DFT results

According to r2SCAN+U, MnTeO₂ [R3̄m, No. 166] has a daylight through a 10 nm film of 48 %.
At the DFT (r2SCAN) level, Pt₃In₂Ge [Cmcm, No. 63] shows a daylight through a 10 nm film of 29 %.
At the DFT (r2SCAN) level, Ca2Tl2N [P-3m1] shows a daylight through a 10 nm film of 25 %.
According to DFT (r2SCAN), Sc₂SnC MAX phase has a daylight through a 10 nm film of 29 %.
According to DFT (r2SCAN), SrAuSn [P6̄m2, No. 187] has a daylight through a 10 nm film of 46 %.
At the r2SCAN+rVV10 level, SrSbF [P2₁/m, No. 11] shows a daylight through a 10 nm film of 57 %.
According to DFT (r2SCAN), Ca₂CuAu₃ [Fmmm, No. 69] has a daylight through a 10 nm film of 42 %.
At the r2SCAN+rVV10 level, CaAs [P6₃/mmc, No. 194] shows a daylight through a 10 nm film of 62 %.
At the r2SCAN+rVV10 level, BiP [C2/m, No. 12] shows a daylight through a 10 nm film of 37 %.
According to r2SCAN+rVV10, Y₂Te₅ [Cmcm, No. 63] has a daylight through a 10 nm film of 58 %.
At the DFT (r2SCAN) level, AuZnSb₂ [Cm, No. 8] shows a daylight through a 10 nm film of 19 %.
According to DFT (r2SCAN), Pt2GaSn [P-6m2] has a daylight through a 10 nm film of 35 %.
According to r2SCAN+rVV10, YTeSe [Immm] has a daylight through a 10 nm film of 63 %.
At the r2SCAN+rVV10 level, Ba₂Sb₂Te [I4/mmm, No. 139] shows a daylight through a 10 nm film of 65 %.